{"compound": "Mg14YSc", "space_group": "P4/mmm", "system": "neutral Y-on-Sc antisite, 64-atom cell", "method": "DFT-r2SCAN", "density of states N(E) averaged over approximately E_F ± 0.4 eV [states/eV per atom]": 0.470}
{"compound": "Al9Y2Sr", "space_group": "R-3m, no. 166", "method": "MS0", "density of states N(E) averaged over approximately E_F ± 0.4 eV [states/eV per atom]": 0.402}
{"compound": "MgK2Cl2I2", "space_group": "I4/mmm, no. 139", "system": "tellurium incorporated on the chlorine sublattice (Te_Cl), 1 in every 10 substituted", "method": "SCAN+rVV10", "total spin moment m_s of the cell [Bohr magnetons]": 0.999, "maximum spin magnetic moment on a single atom [Bohr magnetons]": 0.408}
{"compound": "Au4Fe", "system": "thin film exposing the (101) face, approximately 8 Å thick, {551} in cubic notation, with copper replacing the outermost gold", "method": "DFT (LDA)", "density of states N(E) averaged over approximately E_F ± 0.2 eV [states/eV per atom]": 0.672, "spin polarisation of the electronic states near the Fermi level [%]": -48.31, "maximum spin magnetic moment on a single atom [Bohr magnetons]": 2.923}